Cl adsorbed at the Ni termination of δ-Ni2Si(100) (b < a < c axis convention) in the presence of 9.6 pre-adsorbed O per nm² (1.05 nm² cell) was studied in rev-vdW-DF2 (remark: the surface itself rearranges; the layer rearranges into a lower form than its reference; may include a further rebuilding of the surface), where its shortest adsorbate-to-substrate Cl–Ni bond distance equals 2.15 Å.
Si2Cl6 adsorbed on Ni/Si-terminated NiSi(111) precovered with 7.8 Ni per nm² (1.16 nm² cell) was studied in rev-vdW-DF2 (remark: an adsorbed state may be short-lived), where its shortest adsorbate-to-substrate Cl–Ni bond distance equals 2.36 Å, its max. Cl-Si bond length (adsorbate) equals 2.11 Å and its internal Si-Si bond length of the adsorbate equals 2.39 Å.